Computed values

Si(110):H (1 H on each outermost Si), one impact of a neutral 25 eV Ar atom, incident along the normal, on a line that passes 1.30 Å from H 1.2 Å above the top and 1.31 Å from Si at the top, slab at 0 K, depths below the host's highest atom, negative above it by r²SCAN molecular dynamics (remark: one trajectory, not a mean) → projectile depth d(t = 365.3 fs) -3.69 Å